{"compound": "MgCd2STe2", "space_group": "P3m1", "method": "WC", "remark": "doubtful: it includes the strain energy of another functional's geometry", "formation energy from the elements [eV/atom]": -0.6}